SH-treated Ga dangling bond (N3 back-bonded) near the Si₃N₄/GaN interface on the polar faces, 0.6 Å inside GaN from interface 1, Si₃N₄/GaN on the (0001) Ga face
functional: DFT-HSE06
remark: one site in one model; the defect moves or rebonds away from this site; the site was built around H, so may be tight; a lower structure may be missing; the passivant also bonds to other atoms; a nearby site is lower; a lower state of another sort isn't counted; its depth differs with its charge; not checked against measurements
binding energy of SH (positive for bound) referenced to the free SH radical, E_F at the conduction-band minimum of GaN: 1.46 eV